Calculated properties

C54 Al₂Ru, Cl-for-Ru substitution, 1-in-8 replacement; r2SCAN+D3(BJ) (remark: doubtful: the moment doesn't fit the electron count, so bands are partly filled on this k-mesh); net spin magnetic moment per cell 0.704 μ_B; largest local spin magnetic moment μ_spin 0.089 μ_B
Zn₃Sr [No. 166], (112̄0) surface plane, d_slab = 6.5 Å; r2SCAN+SOC; average DOS within approximately ±0.2 eV of the Fermi level 0.571 states/eV per atom
Sc2SiTe [R-3m], (10-10) surface, 3.4 Å film; DFT-LDA; average DOS within approximately ±0.2 eV of the Fermi level 0.614 states/eV per atom
Al₁₂Mo₂NbTi [No. 139], neutral Mo vacancy, supercell size: 32 atoms; HISS; average DOS within approximately ±0.4 eV of the Fermi level 0.172 states/eV per atom